monoclinic KNa₂TlBr₂Cl₂ (P2/m) / PET-OMat-S+D3(BJ) (machine-learned potential) / bulk modulus: 21 GPa
Ti2N (Pmmn), on the lattice of Mo2N / DFT (LDA) / density of states within about 0.2 eV of the Fermi level: 0.882 states/eV per atom
rhombohedral SrPtZn₂ (R3m) / DFT (LDA) / formation energy: -0.54 eV per atom
AlVO4 (C2/m) / GW (G0W0@HSE06) / calculated smallest direct gap: 4.864 eV
tetragonal AgZn₂GaSe₄ (I-42m) / DFT-r2SCAN (remark: without LO-TO splitting) / highest zone-center phonon frequency: 249 cm⁻¹
orthorhombic magnesium orthovanadate (Cmce) / DFT-r2SCAN / volume: 11.0 Å³ per atom
rhombohedral In₅Ga₃Sb₈ (R3m) / DFT-PBEsol (remark: without LO-TO splitting) / highest zone-center phonon frequency: 207 cm⁻¹
Ba3Hf2ZrO9 (P-3m1) / r2SCAN+rVV10 / formation energy: -3.71 eV per atom